When interstitial nitrogen in zinc monoxide (ZnO) (charge 0, spin 1/2, about Cs symmetry, nucleus: Zn with 1 N at 1.93 Å and 3 O at 1.96 to 1.97 Å, 1.93 Å from the atom with the most spin) is calculated with DD-PBE0 on HSE06 geometries, the quadrupole coupling constant of ⁶⁷Zn is -11.5 MHz and the atomic spin population (Voronoi partitioning) is 0.005 electrons.
We ran DFT-HSE06 on the zinc-hafnium pair (Zn_Al–Hf_Al) in alpha-aluminum(III) oxide (No. 167) (charge +1, spin 1/2, about C1 symmetry, nucleus: Zn with 6 O at 1.91 to 2.19 Å, part of the defect, 1.95 Å from the atom with the most spin) (remark: HSE06, which gave the structure, may spread the hole too far) and found that its quadrupole coupling constant of ⁶⁷Zn is 35.5 MHz, its nuclear quadrupole coupling asymmetry η is 0.42, its atomic spin population (Voronoi partitioning) is 0.105 electrons, its atomic s spin population ρs (PAW sphere) is -0.016 electrons, its p-projected spin magnetization within the atom's PAW sphere is -0.005 electrons and its d-projected spin magnetization within the atom's PAW sphere is 0.131 electrons.